Computed values

Formula	Space group	Theory	Result
NiCu6Au12	R-3	r2SCAN meta-GGA	3d orbital population per Ni atom (occupied states) 9.0; centroid of the occupied Ni 3d PDOS (EF = 0) -0.97 eV; 3d orbital population per Cu atom (occupied states) 9.8; centroid of the occupied Cu 3d PDOS (EF = 0) -2.43 eV; 5d orbital population per Au atom (occupied states) 9.7; centroid of the occupied Au 5d PDOS (EF = 0) -4.68 eV
triclinic Tl2Cu3(SeO3)4	P-1	r²SCAN+U	atomic volume 15.5 A^3/atom
monoclinic ordered Zr0.5Ti0.5O2	P2/c	r2SCAN meta-GGA	minimum titanium–oxygen bond distance d_min 1.85 Å; minimum zirconium–oxygen bond distance d_min 2.12 Å
monoclinic NbIr	P21/m	r2SCAN meta-GGA	4d-projected local density of states at the Fermi level per eV per niobium atom 0.68; 5d-projected local density of states at the Fermi level per eV per iridium atom 0.36
triclinic C3H6K2N10O4	P-1	r²SCAN+rVV10	⟨V_Bader⟩(K) 19.1 Å3; ⟨V_Bader⟩(C) 6.0 Å3; ⟨V_Bader⟩(O) 17.9 Å3; ⟨V_Bader⟩(N) 13.1 Å3; ⟨V_Bader⟩(H) 1.9 Å3
tetragonal Pd2SBr2	I41/amd	HSE06 hybrid DFT	calculated minimum direct energy gap 2.31 eV; calculated SOC-corrected band gap 1.96 eV
tetragonal BaAuSn2Ge	I4mm	r2SCAN meta-GGA	shear modulus G 30.3 GPa; E-modulus 77.9 GPa; lateral contraction ratio ν 0.28; crystal density 8.09 g/cc; bulk modulus of elasticity 60.1 GPa; universal anisotropy factor AU 0.14
tetragonal Cr2N (dichromium nitride)	I41/amd	r2SCAN meta-GGA	3d orbital population per Cr atom (occupied states) 4.8; centroid of the occupied Cr 3d PDOS (EF = 0) -2.61 eV; 2p orbital population per N atom (occupied states) 4.2; centroid of the occupied N 2p PDOS (EF = 0) -6.03 eV
CoCr2TiO6	R3	r²SCAN+U	Ti NQCC (absolute value) 18.6 MHz; highest ν_NQR(Ti) 3.99 MHz
hexagonal Hf4AuC2As	P-6m2	r2SCAN meta-GGA	minimum hafnium–carbon bond distance d_min 2.30 Å; minimum hafnium–arsenic bond distance d_min 2.71 Å; minimum hafnium–gold bond distance d_min 2.91 Å
orthorhombic CoPdPt14	Amm2	r2SCAN meta-GGA	DOS at EF 1.52 per eV per atom
monoclinic Pd2RhTe6	C2/m	r²SCAN+rVV10	calculated SOC-corrected band gap 0.00 eV